DFT results

1. amorphous HfO2 with 6.7 OH per nm², then with OH replaced by Cl at 1.7 per nm², recoil ejection of Cl from the surface, T = 0 K, cell area A = 1.19 nm², E_recoil = 6.859 eV, outward and ⊥ surface, Cl bound to 2 substrate Hf atoms, height −2.32 Å relative to the topmost atom, single trajectory: r2SCAN molecular dynamics (remark: a learned potential made the glass) attractive force drawing Cl back to the surface after 8.74 fs 1.38 eV/Å, attractive force drawing Cl back to the surface after 17.74 fs 1.55 eV/Å, attractive force drawing Cl back to the surface after 26.74 fs 1.45 eV/Å, attractive force drawing Cl back to the surface after 37.24 fs 1.25 eV/Å, attractive force drawing Cl back to the surface after 47.74 fs 1.03 eV/Å, attractive force drawing Cl back to the surface after 59.74 fs 0.86 eV/Å
2. (110)-oriented molybdenum with 1.2 × 10¹⁴ chlorine atoms/cm² added to its bare surface, recoil ejection of Cl from the surface, 4.639 eV primary knock-on atom Cl in the topmost position, 3 Cl–Mo bonds to the slab, directed along the normal toward vacuum, 0.84 nm² cell, 0 K, one simulation: r2SCAN molecular dynamics attractive force drawing Cl back to the surface after 10.36 fs 1.94 eV/Å, attractive force drawing Cl back to the surface after 22.64 fs 1.93 eV/Å, attractive force drawing Cl back to the surface after 37.2 fs 1.53 eV/Å, attractive force drawing Cl back to the surface after 51.69 fs 1.10 eV/Å, attractive force drawing Cl back to the surface after 72.54 fs 0.64 eV/Å, attractive force drawing Cl back to the surface after 97.24 fs 0.37 eV/Å